Simulation summary

compound	case	functional	remark	solution energy at the most stable site per atom, relative to Ar gas [eV]
single Ar atom inserted into amorphous Ta36Si14N50	mean over cells, without zero-point energy	RPBE on rescaled r²SCAN geometries	not checked against measurements; the glass itself settled at a site, which makes this unsure; a most stable site has a host atom moved to another place, and a lower one may have been missed; a learned potential made the glass	3.16